When rhombohedral Mg2TiSiO6 (space group R-3) (R-3-ordered, unlike-pair fraction 0%) is calculated with r²SCAN, the ΔE relative to the R3 configuration is 4.942 meV atom⁻¹.

We ran GGA-PBEsol on rhombohedral ordered Al1.5Ga0.5O3 (space group R-3) (R-3-ordered, unlike-pair fraction 50%) and found that its ΔE relative to the R3 configuration is 3.130 meV atom⁻¹.

We ran GGA-PBEsol on rhombohedral TlInV2O6 (space group R-3) (R-3-ordered, unlike-pair fraction 100%) and found that its ΔE relative to the R3 configuration is 9.324 meV atom⁻¹.

We ran SevenNet-l3i5 (machine-learned potential) on rhombohedral ordered In0.5Ga1.5O3 (space group R32) and found that its ΔE relative to the R3 configuration is 1.174 meV atom⁻¹.

When rhombohedral ordered Ga1.5Al0.5O3 (space group R-3) is calculated with revPBE (remark: doubtful: it includes the strain energy of another functional's geometry), the ΔE relative to the R3 configuration is 2.263 meV atom⁻¹.